Compound  Space group  System  Method  Remark  Index of refraction n for 760 nm light  Birefringence (λ = 760 nm)
Na2LiSb  P63/mmc  gap: HSE06, wavelength: 760, thickness: 500  r2SCAN with independent particles and HSE06's gap, at 760 nm  on HSE06's gap  3.01  0.094